Simulation summary

Within LAK on r2SCAN geometries, an O atom (bonded to 2 In and 2 Zn; 3.05 Å from the defect) at interstitial H (charge -1; as a hydroxyl; nearest metals In at 2.5 Å, Zn at 2.6 Å, In at 2.6 Å, Ga at 2.8 Å and Zn at 2.8 Å) in a-InGaZnO4 cooled at a rate of 3 × 10¹² K/s (remark: such values missed their lab check; a learned potential made the glass; it may ionize in a larger cell; metals trap two of the electrons, and in HSE06 such forms are almost never as stable as charge +1) is found to have a ¹⁷O QCC (C_Q) of -1.53 MHz.